{"compound": "(101)-oriented α-cristobalite SiO2 with a single-silanol surface concentration of 4.9 × 10¹⁴ cm⁻²", "system": "intact adsorbed Sn(OMe)4, surface coverage 0.61 nm⁻²", "method": "r2SCAN on r2SCAN+rVV10 geometries", "E_vac(with adsorbate) − E_vac(without adsorbate) [eV]": -0.25}
{"compound": "bare Si(100), with buckled dimers (p(2×2))", "system": "intact adsorbed Ti(OMe)4, coverage 0.85 per nm²", "method": "r2SCAN on r2SCAN+rVV10 geometries", "E_vac(with adsorbate) − E_vac(without adsorbate) [eV]": -1.32}